Calculated properties

compound & symmetry & system & theory & remark & highest-frequency Γ mode without LO–TO splitting [1/cm] \\
\hline
SrMgAl4 & P6/mmm & -1% uniaxial strain along [11-20] & DFT (PBEsol) & doubtful: the k-mesh, or the interpolation on it, may be too coarse; without LO-TO splitting & 322 \\
Cd3ZnS2Te2 & R3m & - & DFT (PBEsol) & without LO-TO splitting & 304 \\
AgCuCl6 & R-3, No. 148 & - & SevenNet-l3i5 (machine-learned potential) & doubtful: it relaxed to a cell whose proportions differ from the given one's by over 8%; without LO-TO splitting & 263 \\
ScZr2 & I4/mmm, No. 139 & - & DFT (PBEsol) & without LO-TO splitting & 159 \\